Calculated properties

According to r2SCAN+rVV10, monoclinic La<sub>4</sub>GaAsSe<sub>2</sub> (space group P2/m, #10) has an average volume per atom of 29 Å³ per atom. At the r2SCAN meta-GGA level, PdAuZn4 (space group C2/m) shows an average volume per atom of 16 Å³ per atom.